Computed values

ReB2-type RuB2, uniaxial [0001] strain of +2% by PET-OMAD-S (machine-learned potential) => energy difference ΔE with respect to the unstrained lattice 6.515 meV atom⁻¹, tension-positive uniaxial stress 12.05 GPa